Simulation summary

- hexagonal titanium diboride (TiB2) in No. 191, (10-11) facet, AlB2-type structure, 16.3 Å slab, relaxed in the 1×1 cell, cut between atomic planes 1.36 Å apart, with B outermost on both sides, for the B atom 0.47 Å below the outermost atom: r²SCAN outward displacement from the bulk site 0.12 Å, lateral displacement from the bulk site 0.02 Å, Bader charge -0.60 e, shortest B-B distance 1.704 Å
- bare tetragonal W2N(001), of the β-Mo2N type, ordered monolayer of the thiol C6H6S (R-SH → RS* + ½ H2, R = phenyl), 3.64 molecules per nm², 2 per cell: rev-vdW-DF2 (remark: a ring has leant over, and binds through its carbons) mean number of bonds to the surface 5 per molecule, mean bond length from the molecule's C to the surface's W 2.38 Å, mean bond length from the molecule's S to the surface's W 2.61 Å
- α-quartz silica, substitutional technetium on the silicon site, charge 0, spin 1/2, about C2 symmetry, nucleus: Tc with 4 O at 1.85 to 1.86 Å, part of the defect and with the most spin: HSE (remark: not checked against measurements; the ground state is unsure) quadrupole coupling eQVzz/h of ⁹⁹Tc -8.01 MHz, field-gradient asymmetry η 0.00
- a-InGaZnO4 (low density, 5.53 g/cc), O atom (neighbours Zn at 1.89 Å (which has 4 O), In at 2.08 Å (6 O), In at 2.10 Å (5 O); 2.71 Å from the defect) at an O vacancy with one H 2.1 Å away (charge 0; as H on metal; the missing O was bonded to 2 In and 1 Zn; the metals nearest to the vacant site are In at 2.1 Å, In at 2.1 Å, Zn at 2.4 Å, Zn at 3.6 Å and Zn at 3.6 Å): HSE06 on r2SCAN geometries (remark: a learned potential made the glass; the structure isn't a minimum in HSE06; it may ionize in a larger cell; this form is never the stable one in HSE06) net s spin on the atom (in its PAW sphere) 0.005 electrons, net p spin on the atom (in its PAW sphere) 0.036 electrons
- zinc-blende GaP in F-43m, Na on Ga's site, charge -2: r2SCAN + T-matrix (remark: not checked against measurements; the defect's scattering is probably a little low; a charged defect's resonance can depend on the cell's size) lowest resonant phonon-scattering frequency (sharp or broad, from the scattering phase shifts) 2.2 THz
- amorphous In-Zn oxide (In:Zn = 1:5), O atom (bonded to 1 In and 3 Zn at 1.94 to 2.24 Å) (the higher in coupling of 2 such), defect-free, quenched sample 5: r²SCAN (remark: such values missed their lab check; a learned potential made the glass) quadrupole coupling C_Q of ¹⁷O -1.69 MHz, field-gradient asymmetry η 0.81
- hexagonal molybdenum disilicide (MoSi2) in No. 180, C40 structure, in tension along [0001], other stresses relaxed: GGA-PBEsol (remark: treated as a metal, though r2SCAN gives it a small gap; past the first instability in r2SCAN) true tensile stress (at 30% tensile strain) 37.6 GPa, true tensile stress (at 32.5% tensile strain) 37.0 GPa
- gaseous MoCp2H2, name: bis(cyclopentadienyl)dihydridomolybdenum: binary-encounter-Bethe (BEB) theory on G0W0 levels//ωB97X-D3(BJ) (remark: not checked against measurements) total electron-impact ionization cross section at 8 eV 0.579 Å², total electron-impact ionization cross section at 10 eV 1.69 Å², total electron-impact ionization cross section at 12 eV 4.03 Å², total electron-impact ionization cross section at 15 eV 8.05 Å², total electron-impact ionization cross section at 20 eV 15.0 Å², total electron-impact ionization cross section at 30 eV 24.4 Å²
- m-zirconia, substitutional magnesium on the zirconium site, net spin 1 μB at charge -1 and 0 μB at charge -2: HSE (remark: one charge is never the lowest (negative U); such values missed their lab check) effective phonon energy (charge -1, along the -1/-2 configuration coordinate) 37 meV, relaxation energy (charge -2, from the geometry of charge -1) 1.42 eV, Huang Rhys factor (charge -2, from the geometry of charge -1) 31, effective phonon energy (charge -2, along the -1/-2 configuration coordinate) 42 meV, emission width at 0 K (electron capture at charge -1) 0.61 eV
- octafluorocyclobutane adsorbed on hydroxylated wurtzite ZnO(0001), with 5.6 bridging OH per nm², coverage 0.92 per nm², intact: r2SCAN+rVV10 (remark: not checked against measurements; the slab has an unscreened polarization field) adsorption energy (negative if bound) -0.57 eV
- tetragonal hafnium silicate (HfSiO4) in No. 141, substitutional palladium on the silicon site: r²SCAN distance from the Pd atom to its nearest neighbour, O (charge -1) 1.89 Å, displacement of the Pd atom from the lattice site (charge -1) 0.49 Å, distance from the Pd atom to its nearest neighbour, O (charge -2) 1.89 Å, displacement of the Pd atom from the lattice site (charge -2) 0.70 Å, distance from the Pd atom to its nearest neighbour, O (charge -3) 1.96 Å, displacement of the Pd atom from the lattice site (charge -3) 0.87 Å
- cubic gallium antimonide (GaSb) in No. 216, primary knock-on gallium atom, bonded to 4 Sb, 144-atom cell at 0 K, kicked along [0.27 -0.77 1], 48° from pointing at a bonded neighbour, on a line that passes 1.1 Å from the Ga atom 4.2 Å ahead: r2SCAN molecular dynamics farthest excursion of the struck atom (after a recoil of 6.91 eV) 3.77 Å, farthest excursion of the struck atom (after a recoil of 7.57 eV) 5.47 Å, farthest excursion of the struck atom (after a recoil of 8.29 eV) 5.52 Å